Calculated properties

dried amorphous SiO2, with strained, exposed Si and 1.4 free OH per nm², surface O atom (bonded to 2 Si, and to Ru of the adsorbate; 1.8 Å below the adsorbate-free surface's top heavy atom) beside intact adsorbed RuO4, coverage 0.69 per nm² | r2SCAN+rVV10 (remark: one small patch, and a learned potential made the glass; the surface is metastable, as it has a lower form) | shortest bond length O-Si: 1.67 Å | longest bond length O-Si: 1.94 Å | bond length O-Ru (to the adsorbate): 2.29 Å